Relaxed structures from a DFT study of an Al vacancy near the interface of pseudomorphic Al0.25Ga0.75N on GaN(0001)

They can include metastable forms and reference structures, such as a clean host or a free molecule. Learned potentials proposed many of the starting structures, and made any amorphous part.

A periodic cell (Al19Ga140N160, charge +1, net moment 2 μB), relaxed in r2SCAN:
319
Lattice="12.7344 0 0 0 11.0283 0 0 0 25.7721" pbc="T T T"
N 6.385 7.34 0.641
N 0.017 1.829 0.712
N 3.201 1.827 0.657
N 6.381 1.828 0.704
N 9.565 1.823 0.668
N 1.608 4.584 0.706
N 4.793 4.588 0.694
N 7.972 4.581 0.709
N 11.161 4.582 0.717
N 0.022 7.341 0.664
N 3.208 7.339 0.688
N 9.568 7.341 0.709
N 1.614 10.096 0.703
N 4.797 10.089 0.676
N 7.969 10.092 0.687
N 11.159 10.097 0.713
Ga 1.614 0.91 1.336
Ga 4.786 0.903 1.326
Ga 7.976 0.905 1.332
Ga 11.153 0.911 1.342
Ga 3.201 3.659 1.333
Ga 6.38 3.664 1.346
Ga 9.566 3.656 1.342
Ga 1.609 6.426 1.335
Ga 4.8 6.426 1.333
Ga 7.969 6.425 1.335
Ga 11.167 6.426 1.341
Ga 0.019 9.174 1.339
Ga 3.206 9.177 1.335
Ga 6.382 9.17 1.329
Ga 9.562 9.181 1.344
Ga 0.018 3.665 1.354
N 1.603 0.912 3.289
N 4.782 0.908 3.281
N 7.968 0.91 3.286
N 11.149 0.913 3.294
N 0.01 3.669 3.301
N 3.194 3.667 3.286
N 6.374 3.668 3.294
N 9.558 3.666 3.293
N 1.602 6.428 3.288
N 4.788 6.427 3.284
N 7.964 6.427 3.287
N 11.154 6.428 3.293
N 0.01 9.181 3.291
N 3.195 9.181 3.287
N 6.375 9.179 3.282
N 9.557 9.184 3.293
Ga 0.009 1.83 3.932
Ga 3.193 1.83 3.93
Ga 6.374 1.828 3.926
Ga 9.557 1.83 3.935
Ga 1.603 4.589 3.931
Ga 4.783 4.589 3.929
Ga 7.966 4.588 3.93
Ga 11.15 4.589 3.933
Ga 0.01 7.345 3.934
Ga 3.194 7.345 3.928
Ga 6.375 7.345 3.933
Ga 9.558 7.345 3.929
Ga 1.602 10.102 3.928
Ga 4.785 10.101 3.927
Ga 7.965 10.102 3.929
Ga 11.151 10.102 3.93
N 0.001 1.835 5.886
N 3.186 1.836 5.884
N 6.368 1.835 5.882
N 9.55 1.835 5.888
N 1.594 4.593 5.886
N 4.776 4.593 5.884
N 7.959 4.593 5.885
N 11.143 4.592 5.887
N 0.001 7.349 5.887
N 3.185 7.349 5.884
N 6.368 7.349 5.886
N 9.551 7.349 5.884
N 1.594 10.105 5.883
N 4.777 10.106 5.882
N 7.959 10.106 5.884
N 11.143 10.106 5.885
Ga 1.592 0.916 6.521
Ga 4.777 0.916 6.521
Ga 7.958 0.916 6.523
Ga 11.142 0.916 6.523
Ga 0 3.674 6.523
Ga 3.185 3.674 6.523
Ga 6.367 3.673 6.523
Ga 9.55 3.674 6.524
Ga 1.593 6.431 6.523
Ga 4.776 6.43 6.524
Ga 7.959 6.43 6.524
Ga 11.141 6.431 6.524
Ga 0 9.188 6.522
Ga 3.185 9.187 6.522
Ga 6.367 9.188 6.523
Ga 9.55 9.187 6.523
N 1.585 0.921 8.476
N 4.77 0.921 8.477
N 7.952 0.92 8.48
N 11.134 0.92 8.479
N 3.178 3.679 8.479
N 6.361 3.679 8.482
N 9.542 3.679 8.481
N 12.726 3.679 8.482
N 1.584 6.435 8.48
N 4.768 6.434 8.481
N 7.951 6.435 8.48
N 11.133 6.435 8.48
N 3.177 9.191 8.481
N 6.361 9.191 8.479
N 9.543 9.191 8.482
N 12.726 9.192 8.478
Ga 3.176 1.84 9.11
Ga 6.361 1.84 9.115
Ga 9.543 1.841 9.114
Ga 12.726 1.838 9.113
Ga 1.584 4.597 9.113
Ga 4.768 4.598 9.117
Ga 7.952 4.599 9.118
Ga 11.132 4.599 9.118
Ga 3.176 7.352 9.115
Ga 6.36 7.354 9.115
Ga 9.541 7.353 9.118
Ga 12.723 7.354 9.113
Ga 1.582 10.112 9.111
Ga 4.77 10.112 9.114
Ga 7.951 10.112 9.117
Ga 11.134 10.111 9.116
N 3.17 1.844 11.066
N 6.355 1.845 11.075
N 9.537 1.848 11.071
N 12.719 1.841 11.072
N 1.578 4.601 11.074
N 4.761 4.603 11.081
N 7.946 4.606 11.08
N 11.123 4.605 11.079
N 3.168 7.354 11.077
N 6.352 7.358 11.074
N 9.531 7.354 11.078
N 12.713 7.357 11.071
N 1.573 10.116 11.07
N 4.765 10.117 11.073
N 7.944 10.116 11.077
N 11.127 10.115 11.075
Ga 1.577 0.927 11.704
Ga 4.761 0.928 11.705
Ga 7.947 0.927 11.709
Ga 11.125 0.926 11.708
Ga 3.167 3.68 11.703
Ga 6.357 3.683 11.704
Ga 9.533 3.683 11.717
Ga 12.715 3.681 11.696
Ga 1.568 6.439 11.704
Ga 4.763 6.442 11.709
Ga 7.94 6.442 11.719
Ga 11.121 6.442 11.717
Ga 3.167 9.2 11.69
Ga 6.353 9.195 11.712
Ga 9.535 9.192 11.705
Ga 12.717 9.195 11.708
N 12.709 3.686 13.648
N 3.16 9.203 13.641
N 1.603 0.948 13.667
N 7.972 0.949 13.67
N 11.089 0.946 13.672
N 4.727 0.951 13.665
N 3.163 3.651 13.672
N 6.353 3.691 13.665
N 9.522 3.658 13.686
N 1.527 6.459 13.673
N 4.782 6.464 13.688
N 7.895 6.466 13.691
N 11.135 6.464 13.687
N 6.347 9.163 13.677
N 9.53 9.189 13.658
N 12.711 9.164 13.672
Al 3.164 1.845 14.266
Ga 6.351 1.844 14.286
Ga 12.713 1.846 14.281
Al 9.53 1.851 14.274
Ga 1.565 4.601 14.277
Ga 4.754 4.599 14.268
Ga 7.939 4.619 14.313
Ga 11.12 4.606 14.291
Ga 3.146 7.368 14.254
Al 6.342 7.373 14.286
Ga 9.511 7.359 14.317
Al 12.698 7.364 14.273
Ga 1.567 10.121 14.277
Ga 4.755 10.124 14.279
Ga 7.942 10.122 14.289
Ga 11.118 10.118 14.286
N 3.162 1.852 16.161
N 6.349 1.89 16.244
N 9.534 1.861 16.169
N 12.714 1.885 16.24
N 1.535 4.586 16.239
N 3.131 7.402 16.239
N 6.308 7.374 16.215
N 12.687 7.363 16.172
N 1.595 10.102 16.238
N 4.71 10.111 16.221
N 7.979 10.108 16.231
N 11.086 10.099 16.245
N 4.78 4.588 16.261
N 7.901 4.622 16.296
N 11.151 4.594 16.253
N 9.476 7.385 16.305
Ga 4.719 6.452 16.738
Ga 1.577 0.933 16.835
Ga 4.75 0.932 16.843
Ga 7.952 0.933 16.848
Ga 11.116 0.933 16.84
Ga 3.148 3.671 16.836
Al 6.354 3.683 16.845
Al 12.708 3.683 16.84
Ga 1.531 6.439 16.828
Al 3.164 9.217 16.821
Ga 12.708 9.198 16.843
Ga 9.533 3.686 16.852
Ga 11.101 6.448 16.862
Ga 7.854 6.477 16.936
Ga 6.342 9.236 16.901
Al 9.521 9.207 16.854
N 6.359 3.693 18.736
N 12.722 3.686 18.735
N 3.181 9.187 18.713
N 9.548 9.209 18.744
N 1.617 0.944 18.796
N 11.11 0.95 18.799
N 4.71 0.98 18.795
N 8.012 0.999 18.798
N 3.165 3.658 18.797
N 9.552 3.663 18.812
N 1.515 6.452 18.788
N 11.12 6.47 18.824
N 12.726 9.16 18.802
N 6.371 9.361 18.759
N 7.793 6.485 19.045
Al 3.17 1.84 19.407
Ga 6.359 1.818 19.397
Ga 12.729 1.85 19.408
Al 9.563 1.853 19.41
Ga 4.781 4.524 19.421
Ga 1.566 4.596 19.409
Ga 11.145 4.607 19.424
Ga 3.093 7.394 19.384
Al 12.696 7.368 19.409
Ga 1.587 10.115 19.402
Ga 4.793 10.114 19.377
Ga 7.947 10.136 19.381
Ga 11.134 10.123 19.411
Ga 7.952 4.528 19.463
Ga 9.53 7.423 19.477
N 6.525 6.791 19.688
N 6.523 7.182 21.072
N 3.197 1.827 21.292
N 9.578 1.822 21.298
N 4.828 4.554 21.343
N 0.035 7.346 21.293
N 3.238 7.368 21.312
N 4.765 10.066 21.34
N 8.037 10.085 21.347
N 0.019 1.868 21.364
N 6.381 1.858 21.355
N 7.964 4.521 21.396
N 1.576 4.568 21.36
N 11.198 4.569 21.376
N 9.606 7.388 21.409
N 1.649 10.077 21.354
N 11.138 10.084 21.367
Ga 6.416 9.169 21.84
Ga 4.829 6.406 21.909
Al 3.214 9.183 21.95
Ga 1.613 0.91 21.971
Ga 4.787 0.902 21.961
Ga 7.986 0.912 21.966
Ga 11.16 0.91 21.978
Ga 3.187 3.649 21.973
Al 6.394 3.643 21.982
Ga 9.595 3.632 21.995
Al 0.019 3.663 21.978
Ga 1.611 6.42 21.965
Ga 8.069 6.367 21.994
Ga 11.2 6.425 21.992
Ga 0.024 9.177 21.975
Al 9.583 9.194 21.987
N 6.395 9.101 23.828
N 3.203 9.168 23.836
N 1.647 0.925 23.922
N 4.761 0.916 23.912
N 8.011 0.923 23.919
N 11.13 0.927 23.929
N 3.207 3.623 23.918
N 9.577 3.617 23.94
N 0.023 3.663 23.865
N 6.384 3.658 23.861
N 1.589 6.442 23.912
N 4.853 6.444 23.86
N 7.955 6.431 23.919
N 11.209 6.438 23.938
N 0.023 9.138 23.925
N 9.578 9.18 23.87
Ga 0.021 1.829 24.537
Al 3.206 1.819 24.535
Ga 6.384 1.82 24.53
Al 9.57 1.817 24.548
Ga 1.61 4.58 24.532
Ga 4.802 4.582 24.52
Ga 7.977 4.567 24.539
Ga 11.172 4.577 24.546
Al 0.03 7.343 24.544
Ga 3.218 7.343 24.512
Al 6.397 7.335 24.518
Ga 9.584 7.349 24.538
Ga 1.621 10.092 24.527
Ga 4.804 10.075 24.491
Ga 7.975 10.083 24.504
Ga 11.164 10.097 24.54

A periodic cell (Al19Ga140N160, charge +2, net moment 1 μB), relaxed in r2SCAN:
319
Lattice="12.7344 0 0 0 11.0283 0 0 0 25.7721" pbc="T T T"
N 3.182 1.837 0.673
N 6.366 1.839 0.719
N 9.55 1.837 0.673
N 12.733 1.84 0.716
N 1.589 4.594 0.717
N 4.775 4.592 0.719
N 7.956 4.593 0.718
N 11.143 4.594 0.717
N 3.181 7.354 0.72
N 6.366 7.351 0.664
N 9.55 7.353 0.718
N 12.733 7.352 0.673
N 1.591 10.108 0.718
N 4.772 10.108 0.719
N 7.96 10.108 0.719
N 11.14 10.108 0.718
Ga 1.595 0.922 1.342
Ga 4.769 0.922 1.343
Ga 7.964 0.922 1.343
Ga 11.137 0.922 1.341
Ga 3.181 3.669 1.343
Ga 9.552 3.669 1.342
Ga 1.585 6.435 1.343
Ga 4.781 6.436 1.34
Ga 7.952 6.436 1.34
Ga 11.148 6.435 1.342
Ga -0.001 9.184 1.343
Ga 6.366 9.182 1.34
Ga -0.001 3.675 1.353
Ga 6.367 3.675 1.354
Ga 3.182 9.19 1.354
Ga 9.551 9.19 1.354
N 1.591 0.92 3.297
N 4.771 0.92 3.297
N 7.958 0.92 3.297
N 11.138 0.92 3.297
N 3.181 3.674 3.297
N 6.365 3.676 3.304
N 9.548 3.674 3.297
N 12.732 3.676 3.303
N 1.587 6.434 3.297
N 4.775 6.434 3.295
N 7.954 6.434 3.295
N 11.142 6.434 3.297
N 3.181 9.19 3.304
N 6.364 9.187 3.295
N 9.548 9.19 3.304
N 12.732 9.188 3.297
Ga 3.179 1.838 3.938
Ga 6.363 1.837 3.935
Ga 9.547 1.838 3.938
Ga 12.73 1.837 3.934
Ga 1.589 4.595 3.935
Ga 4.771 4.596 3.934
Ga 7.956 4.596 3.934
Ga 11.138 4.595 3.934
Ga 3.18 7.351 3.934
Ga 6.363 7.352 3.938
Ga 9.546 7.351 3.934
Ga 12.73 7.352 3.938
Ga 1.587 10.11 3.935
Ga 4.773 10.109 3.934
Ga 7.954 10.109 3.934
Ga 11.139 10.11 3.934
N -0.001 1.837 5.887
N 3.183 1.838 5.889
N 6.366 1.837 5.888
N 9.55 1.838 5.889
N 1.591 4.595 5.887
N 4.774 4.595 5.887
N 7.958 4.595 5.887
N 11.141 4.595 5.887
N -0.001 7.352 5.889
N 3.183 7.351 5.887
N 6.366 7.352 5.889
N 9.55 7.351 5.887
N 1.591 10.109 5.887
N 4.775 10.109 5.887
N 7.958 10.109 5.887
N 11.142 10.109 5.887
Ga 1.592 0.918 6.527
Ga 4.777 0.918 6.527
Ga 7.96 0.918 6.527
Ga 11.144 0.918 6.527
Ga 0.001 3.675 6.527
Ga 3.185 3.676 6.527
Ga 6.368 3.676 6.527
Ga 9.552 3.676 6.527
Ga 1.593 6.432 6.527
Ga 4.776 6.432 6.527
Ga 7.96 6.432 6.527
Ga 11.143 6.432 6.527
Ga 0.001 9.19 6.526
Ga 3.185 9.19 6.527
Ga 6.368 9.19 6.527
Ga 9.552 9.189 6.527
N 1.589 0.919 8.477
N 4.774 0.919 8.477
N 7.957 0.919 8.477
N 11.141 0.919 8.477
N 3.182 3.676 8.477
N 6.365 3.676 8.48
N 9.549 3.676 8.477
N 12.733 3.676 8.479
N 1.59 6.433 8.477
N 4.774 6.433 8.478
N 7.957 6.433 8.478
N 11.14 6.433 8.477
N 3.182 9.19 8.48
N 6.365 9.19 8.478
N 9.549 9.19 8.48
N 12.733 9.191 8.476
Ga 3.18 1.838 9.115
Ga 6.364 1.837 9.116
Ga 9.548 1.838 9.115
Ga 12.731 1.837 9.118
Ga 1.589 4.596 9.118
Ga 4.771 4.596 9.118
Ga 7.957 4.596 9.118
Ga 11.139 4.596 9.118
Ga 3.18 7.351 9.118
Ga 6.364 7.352 9.117
Ga 9.548 7.351 9.118
Ga 12.731 7.353 9.115
Ga 1.587 10.111 9.117
Ga 4.773 10.11 9.118
Ga 7.954 10.11 9.118
Ga 11.141 10.111 9.117
N -0.001 1.836 11.07
N 3.182 1.838 11.064
N 6.366 1.835 11.067
N 9.55 1.838 11.063
N 1.592 4.596 11.069
N 4.771 4.597 11.071
N 7.961 4.596 11.071
N 11.14 4.596 11.069
N 3.183 7.349 11.07
N 9.55 7.349 11.07
N -0.001 7.353 11.063
N 6.366 7.352 11.067
N 1.587 10.112 11.068
N 4.777 10.111 11.07
N 7.955 10.111 11.07
N 11.145 10.111 11.068
Ga 1.592 0.92 11.71
Ga 4.773 0.921 11.708
Ga 7.961 0.921 11.708
Ga 11.142 0.92 11.71
Ga 0 3.676 11.7
Ga 3.181 3.674 11.709
Ga 6.367 3.674 11.695
Ga 9.553 3.673 11.708
Ga 1.589 6.433 11.709
Ga 4.776 6.434 11.71
Ga 7.958 6.434 11.709
Ga 11.146 6.433 11.708
Ga 0 9.189 11.71
Ga 3.181 9.191 11.695
Ga 6.367 9.189 11.709
Ga 9.553 9.191 11.695
N -0.001 3.677 13.645
N 6.366 3.672 13.64
N 3.179 9.192 13.639
N 9.553 9.192 13.639
N 1.621 0.937 13.668
N 4.743 0.939 13.666
N 7.99 0.939 13.666
N 11.112 0.937 13.668
N 3.18 3.64 13.666
N 9.553 3.639 13.666
N 1.559 6.45 13.666
N 4.806 6.451 13.673
N 7.928 6.45 13.672
N 11.175 6.45 13.666
N -0.001 9.155 13.667
N 6.366 9.155 13.672
Ga -0.001 1.839 14.284
Al 3.18 1.838 14.27
Ga 6.366 1.836 14.282
Al 9.552 1.838 14.27
Ga 1.589 4.595 14.284
Ga 4.774 4.588 14.274
Ga 7.959 4.587 14.273
Ga 11.143 4.595 14.283
Al -0.001 7.353 14.27
Ga 3.177 7.356 14.274
Al 6.367 7.353 14.26
Ga 9.557 7.356 14.272
Ga 1.588 10.111 14.283
Ga 4.767 10.113 14.272
Ga 7.965 10.113 14.272
Ga 11.143 10.111 14.283
N 3.181 1.838 16.165
N 9.552 1.837 16.165
N -0.001 1.876 16.241
N 6.366 1.869 16.242
N 1.561 4.579 16.242
N 4.808 4.57 16.232
N 7.926 4.568 16.23
N 11.172 4.579 16.241
N 0 7.354 16.165
N 3.179 7.393 16.232
N 6.367 7.352 16.179
N 9.556 7.393 16.229
N 1.62 10.093 16.241
N 4.736 10.093 16.23
N 7.997 10.093 16.23
N 11.112 10.092 16.241
Ga 1.594 0.924 16.842
Ga 4.764 0.924 16.839
Ga 7.968 0.923 16.839
Ga 11.139 0.923 16.842
Al -0.001 3.677 16.84
Ga 3.18 3.668 16.84
Al 6.367 3.671 16.835
Ga 9.553 3.667 16.839
Ga 1.583 6.438 16.839
Ga 4.778 6.435 16.799
Ga 7.959 6.432 16.796
Ga 11.151 6.438 16.839
Ga -0.001 9.184 16.842
Al 3.179 9.193 16.835
Ga 6.366 9.19 16.795
Al 9.554 9.192 16.834
N 0 3.677 18.735
N 6.366 3.665 18.735
N 4.567 6.313 18.724
N 8.177 6.303 18.717
N 3.172 9.196 18.735
N 9.558 9.194 18.734
N 6.363 9.446 18.717
N 1.618 0.938 18.803
N 11.114 0.936 18.802
N 4.73 0.954 18.802
N 8.001 0.952 18.802
N 3.17 3.629 18.801
N 9.564 3.625 18.8
N 1.546 6.452 18.801
N 11.19 6.451 18.8
N 12.733 9.152 18.803
Al 3.166 1.837 19.411
Ga 6.366 1.83 19.412
Al 9.566 1.834 19.411
Ga 12.733 1.848 19.41
Ga 4.781 4.529 19.435
Ga 7.954 4.526 19.433
Ga 1.58 4.593 19.41
Ga 11.153 4.592 19.41
Al 0 7.359 19.411
Ga 3.133 7.392 19.436
Ga 9.601 7.39 19.434
Ga 1.581 10.115 19.413
Ga 4.711 10.136 19.434
Ga 8.019 10.133 19.434
Ga 11.15 10.113 19.413
N 3.177 1.837 21.3
N 9.554 1.836 21.299
N 12.733 7.355 21.299
N 6.366 1.874 21.37
N 12.733 1.876 21.369
N 1.556 4.577 21.369
N 4.804 4.563 21.377
N 7.926 4.562 21.375
N 11.174 4.577 21.368
N 3.171 7.395 21.377
N 9.559 7.394 21.376
N 1.622 10.09 21.37
N 4.73 10.097 21.376
N 7.999 10.096 21.376
N 11.108 10.089 21.37
N 6.362 7.349 21.564
Ga 1.592 0.921 21.978
Ga 4.761 0.935 21.983
Ga 7.969 0.934 21.983
Ga 11.139 0.921 21.978
Ga 3.168 3.66 21.982
Al 6.365 3.669 21.99
Ga 9.562 3.659 21.982
Al 12.732 3.674 21.976
Ga 1.571 6.433 21.983
Ga 4.729 6.407 21.985
Ga 7.999 6.407 21.98
Ga 11.159 6.433 21.982
Al 3.174 9.194 21.991
Ga 6.364 9.238 21.98
Al 9.556 9.193 21.99
Ga 12.732 9.184 21.98
N 1.623 0.938 23.933
N 4.737 0.941 23.935
N 7.993 0.94 23.934
N 11.107 0.938 23.933
N 3.179 3.634 23.934
N 9.551 3.634 23.934
N 6.365 3.674 23.876
N 12.732 3.676 23.868
N 4.798 6.447 23.941
N 7.93 6.447 23.938
N 1.553 6.452 23.935
N 11.177 6.452 23.934
N 12.732 9.149 23.934
N 3.18 9.19 23.877
N 6.365 9.159 23.938
N 9.55 9.19 23.876
Al 3.178 1.837 24.548
Ga 6.365 1.839 24.541
Al 9.552 1.837 24.547
Ga 12.732 1.843 24.536
Ga 1.583 4.592 24.538
Ga 4.774 4.584 24.543
Ga 7.955 4.584 24.542
Ga 11.146 4.592 24.538
Ga 3.173 7.358 24.543
Al 6.364 7.351 24.535
Ga 9.556 7.358 24.542
Al 12.732 7.353 24.548
Ga 1.59 10.109 24.539
Ga 4.763 10.111 24.542
Ga 7.967 10.111 24.542
Ga 11.14 10.108 24.539

A periodic cell (Al19Ga140N160, charge +1), relaxed in r2SCAN:
319
Lattice="12.7344 0 0 0 11.0283 0 0 0 25.7721" pbc="T T T"
N 3.182 1.84 0.671
N 6.366 1.842 0.716
N 9.55 1.84 0.67
N 12.733 1.842 0.716
N 1.588 4.596 0.715
N 4.775 4.597 0.713
N 7.956 4.597 0.713
N 11.143 4.596 0.715
N 3.183 7.355 0.715
N 6.366 7.354 0.653
N 9.549 7.356 0.714
N 12.733 7.354 0.671
N 1.592 10.11 0.717
N 4.772 10.111 0.717
N 7.96 10.111 0.716
N 11.14 10.11 0.717
Ga 1.594 0.924 1.342
Ga 4.768 0.927 1.342
Ga 7.963 0.927 1.342
Ga 11.137 0.924 1.342
Ga 3.179 3.672 1.34
Ga 9.552 3.672 1.34
Ga 1.583 6.436 1.341
Ga 4.781 6.439 1.336
Ga 7.95 6.439 1.336
Ga 11.148 6.436 1.341
Ga 6.366 9.184 1.336
Ga 12.733 9.185 1.343
Ga 6.366 3.678 1.35
Ga 12.733 3.677 1.353
Ga 3.18 9.192 1.352
Ga 9.551 9.193 1.352
N 1.592 0.921 3.296
N 4.772 0.92 3.295
N 7.959 0.921 3.295
N 11.139 0.921 3.296
N 3.183 3.675 3.294
N 6.366 3.678 3.3
N 9.548 3.675 3.294
N 12.733 3.677 3.303
N 1.589 6.435 3.295
N 4.777 6.436 3.291
N 7.955 6.436 3.291
N 11.142 6.435 3.295
N 3.183 9.19 3.302
N 6.366 9.187 3.291
N 9.549 9.191 3.302
N 12.733 9.189 3.296
Ga 3.182 1.838 3.937
Ga 6.366 1.837 3.933
Ga 9.55 1.839 3.937
Ga 12.733 1.838 3.934
Ga 1.591 4.596 3.933
Ga 4.773 4.597 3.932
Ga 7.959 4.597 3.932
Ga 11.141 4.596 3.934
Ga -0.001 7.353 3.937
Ga 3.183 7.351 3.933
Ga 6.366 7.353 3.936
Ga 9.549 7.352 3.933
Ga 1.589 10.111 3.934
Ga 4.776 10.11 3.932
Ga 7.956 10.11 3.932
Ga 11.143 10.111 3.934
N -0.001 1.838 5.888
N 3.183 1.838 5.889
N 6.366 1.838 5.886
N 9.55 1.838 5.889
N 1.592 4.595 5.887
N 4.775 4.595 5.886
N 7.958 4.596 5.886
N 11.141 4.595 5.887
N -0.001 7.352 5.889
N 3.183 7.352 5.886
N 6.366 7.352 5.888
N 9.549 7.352 5.886
N 1.591 10.109 5.887
N 4.775 10.109 5.886
N 7.958 10.109 5.886
N 11.142 10.109 5.887
Ga 1.59 0.919 6.525
Ga 4.775 0.918 6.524
Ga 7.958 0.919 6.524
Ga 11.142 0.919 6.525
Ga -0.001 3.676 6.525
Ga 3.183 3.676 6.525
Ga 6.366 3.676 6.525
Ga 9.55 3.676 6.525
Ga 1.591 6.432 6.525
Ga 4.774 6.433 6.525
Ga 7.959 6.433 6.525
Ga 11.141 6.433 6.525
Ga -0.001 9.19 6.525
Ga 3.183 9.19 6.525
Ga 6.366 9.19 6.524
Ga 9.55 9.19 6.525
N 1.591 0.918 8.479
N 4.775 0.918 8.477
N 7.958 0.918 8.477
N 11.142 0.918 8.479
N -0.001 3.675 8.48
N 3.183 3.675 8.478
N 6.366 3.675 8.48
N 9.55 3.675 8.478
N 1.591 6.432 8.478
N 4.774 6.432 8.478
N 7.958 6.432 8.478
N 11.141 6.432 8.478
N -0.001 9.19 8.478
N 3.183 9.189 8.48
N 6.366 9.189 8.477
N 9.55 9.189 8.48
Ga -0.001 1.836 9.116
Ga 3.183 1.836 9.113
Ga 6.366 1.835 9.115
Ga 9.55 1.837 9.114
Ga 1.592 4.594 9.116
Ga 4.773 4.594 9.116
Ga 7.96 4.594 9.116
Ga 11.141 4.595 9.116
Ga 3.183 7.35 9.116
Ga 9.55 7.35 9.115
Ga -0.001 7.351 9.113
Ga 6.367 7.351 9.113
Ga 1.59 10.109 9.116
Ga 4.776 10.108 9.115
Ga 7.957 10.108 9.115
Ga 11.143 10.109 9.115
N 0 1.834 11.072
N 3.184 1.836 11.066
N 6.367 1.832 11.07
N 9.55 1.836 11.066
N 1.593 4.594 11.071
N 4.772 4.594 11.071
N 7.961 4.594 11.071
N 11.14 4.595 11.071
N 3.183 7.348 11.071
N 9.55 7.348 11.071
N 0 7.351 11.066
N 6.367 7.35 11.065
N 1.589 10.109 11.071
N 4.778 10.108 11.071
N 7.956 10.108 11.071
N 11.145 10.109 11.071
Ga 1.592 0.918 11.71
Ga 4.773 0.917 11.709
Ga 7.96 0.918 11.709
Ga 11.141 0.919 11.71
Ga -0.001 3.675 11.7
Ga 3.182 3.672 11.709
Ga 6.366 3.672 11.696
Ga 9.551 3.672 11.709
Ga 1.589 6.432 11.709
Ga 4.777 6.432 11.708
Ga 7.957 6.432 11.708
Ga 11.144 6.432 11.709
Ga 0 9.187 11.71
Ga 3.183 9.189 11.696
Ga 6.367 9.186 11.707
Ga 9.551 9.189 11.695
N -0.001 3.675 13.648
N 6.366 3.67 13.642
N 3.182 9.189 13.643
N 9.551 9.19 13.643
N 1.621 0.935 13.67
N 4.744 0.933 13.671
N 7.989 0.933 13.67
N 11.111 0.935 13.67
N 3.181 3.637 13.669
N 9.551 3.637 13.669
N 1.56 6.448 13.669
N 4.806 6.448 13.669
N 7.928 6.448 13.669
N 11.174 6.449 13.669
N 6.367 9.15 13.67
N -0.001 9.153 13.669
Ga -0.001 1.837 14.286
Al 3.183 1.834 14.273
Ga 6.366 1.833 14.286
Al 9.55 1.835 14.273
Ga 1.591 4.593 14.286
Ga 4.775 4.589 14.28
Ga 7.956 4.589 14.28
Ga 11.141 4.593 14.286
Al 6.367 7.347 14.268
Al 0 7.351 14.271
Ga 3.183 7.351 14.28
Ga 9.551 7.352 14.279
Ga 1.591 10.108 14.285
Ga 4.775 10.104 14.283
Ga 7.959 10.104 14.282
Ga 11.143 10.108 14.285
N 3.183 1.833 16.168
N 9.549 1.834 16.169
N -0.001 1.874 16.243
N 6.367 1.864 16.245
N 1.561 4.577 16.244
N 4.808 4.566 16.233
N 7.923 4.567 16.233
N 11.17 4.577 16.245
N 6.368 7.344 16.174
N 0.001 7.352 16.167
N 3.18 7.391 16.233
N 9.555 7.391 16.234
N 1.622 10.091 16.243
N 4.742 10.084 16.24
N 7.993 10.085 16.239
N 11.114 10.092 16.243
Ga 1.596 0.922 16.846
Ga 4.768 0.914 16.848
Ga 7.964 0.915 16.847
Ga 11.137 0.923 16.846
Al -0.001 3.676 16.841
Ga 3.183 3.666 16.846
Al 6.364 3.668 16.838
Ga 9.546 3.668 16.845
Ga 1.588 6.436 16.844
Ga 11.147 6.437 16.843
Ga 0.001 9.183 16.845
Al 3.181 9.188 16.842
Al 9.555 9.19 16.84
Ga 4.782 6.43 16.852
Ga 7.953 6.432 16.851
Ga 6.368 9.167 16.86
N 6.361 3.666 18.737
N 12.732 3.677 18.737
N 4.594 6.329 18.74
N 8.137 6.332 18.741
N 3.175 9.195 18.739
N 9.559 9.196 18.738
N 1.615 0.934 18.805
N 11.114 0.938 18.805
N 4.729 0.951 18.807
N 8.001 0.955 18.806
N 3.158 3.613 18.804
N 9.56 3.626 18.804
N 1.54 6.451 18.803
N 11.2 6.453 18.802
N 0 9.158 18.806
N 6.369 9.374 18.756
Ga -0.001 1.846 19.412
Al 3.167 1.829 19.416
Ga 6.362 1.834 19.41
Al 9.561 1.832 19.417
Ga 1.583 4.594 19.41
Ga 4.773 4.571 19.417
Ga 7.942 4.574 19.42
Ga 11.146 4.595 19.409
Al 0.001 7.371 19.42
Ga 3.18 7.378 19.425
Ga 9.557 7.375 19.422
Ga 1.591 10.11 19.413
Ga 4.753 10.106 19.424
Ga 7.981 10.107 19.425
Ga 11.143 10.111 19.413
N 3.175 1.838 21.304
N 9.555 1.84 21.303
N -0.001 7.359 21.305
N 6.365 1.876 21.37
N 12.733 1.879 21.37
N 1.555 4.58 21.369
N 4.801 4.567 21.372
N 7.926 4.568 21.374
N 11.174 4.58 21.367
N 3.171 7.397 21.377
N 9.562 7.397 21.374
N 1.622 10.094 21.372
N 4.732 10.102 21.378
N 8 10.103 21.378
N 11.111 10.093 21.372
N 6.366 7.364 21.545
Ga 4.757 6.426 21.95
Ga 7.974 6.427 21.95
Ga 1.592 0.924 21.979
Ga 4.762 0.933 21.978
Ga 7.967 0.934 21.978
Ga 11.138 0.924 21.979
Ga 3.173 3.666 21.976
Al 6.363 3.675 21.977
Ga 9.556 3.668 21.976
Al 12.732 3.678 21.974
Ga 1.577 6.437 21.978
Ga 11.155 6.438 21.977
Ga -0.001 9.188 21.98
Al 3.177 9.196 21.983
Ga 6.366 9.218 21.961
Al 9.554 9.196 21.982
N 1.623 0.941 23.934
N 4.736 0.946 23.934
N 7.994 0.946 23.934
N 11.107 0.941 23.933
N 3.178 3.637 23.932
N 9.552 3.637 23.931
N 6.365 3.677 23.87
N 12.732 3.679 23.867
N 4.797 6.449 23.936
N 7.934 6.45 23.936
N 1.553 6.455 23.933
N 11.179 6.455 23.932
N 3.18 9.194 23.874
N 6.365 9.171 23.944
N 9.551 9.194 23.873
N 12.733 9.153 23.935
Al 3.178 1.841 24.546
Ga 6.365 1.843 24.537
Al 9.553 1.841 24.545
Ga 12.732 1.846 24.537
Ga 1.584 4.595 24.536
Ga 4.774 4.586 24.533
Ga 7.956 4.586 24.532
Ga 11.146 4.595 24.536
Ga 3.173 7.361 24.535
Al 6.365 7.356 24.513
Ga 9.558 7.361 24.534
Al 12.733 7.355 24.546
Ga 1.59 10.112 24.539
Ga 4.762 10.118 24.538
Ga 7.969 10.118 24.537
Ga 11.141 10.112 24.538
